Computed values

Crystal; Space group; System; Theory; Remark; Axial ⁹¹Zr hyperfine coupling b (A∥ = a + 2b) [MHz]
m-zirconium oxide; -; Co(Zr) defect, charge -2, spin 3/2, about C1 symmetry, nucleus: Zr with 7 O at 1.97 to 2.34 Å, 3.85 Å from the atom with the most spin; r2SCAN on HSE06 geometries; "hardly checked against measurements for such a metal; the isotropic part lacks core polarization; in a test radical the isotropic part was over 25% off the all-electron value"; -0.29
ordered Hf₀.₅Zr₀.₅O₂; Pc, #7; Zn(Hf) defect, polar orthorhombic phase, Hf and Zr in alternate (001) planes, charge -1, spin 1/2, about C1 symmetry, nucleus: Zr with 7 O at 2.01 to 2.28 Å, 2.28 Å from the atom with the most spin; r2SCAN on HSE06 geometries; "this charge is never the stable one; the isotropic part lacks core polarization; in a test radical the isotropic part was over 25% off the all-electron value"; 0.21